## Rb₃RuO₅ [P3₁21]
r²SCAN results
Js: 0.022 T